Simulation summary

Pt4Ni3 [R3], spins antiparallel between neighbouring (0001) planes by HSE06 -> net magnetization 0.0 μ_B/atom
Ni13Co2 [C2/m] by r2SCAN -> net magnetization 0.9 μ_B/atom